Computed values

| Formula | Symmetry | System | Theory | Paramagnet's gap by DMFT [eV] | Paramagnet's largest lasting local moment along one axis by DMFT [μB] | Largest instantaneous local moment along one axis by DMFT [μB] |
|---|---|---|---|---|---|---|
| tetragonal CuMnFeO4 | P4122 | double counting: following, kelvin: 600 | r2SCAN+DMFT at 600 K, paramagnetic | 2.7 | 4.68 | 4.71 |